(101̄1) Sn₄As₃ surface (space group R3̄m), film thickness 10.6 Å
functional: PBEsol
avg. NN distance rNN: 2.745 angstrom
slab thickness between the outermost nuclei: 9.841 angstrom
minimum interatomic distance: 2.695 angstrom

Cd₂HgZn₂Te₅ (space group Cm)
functional: Stillinger-Weber (force field)
mean atomic volume: 32 Å³ per atom